r2SCAN+rVV10 run on amorphous Hf36Si26Nb23Y15 oxide (remark: a learned potential made the glass) finished: harmonic heat capacity (500 K) = 0.470 J/(g K), harmonic heat capacity (600 K) = 0.490 J/(g K)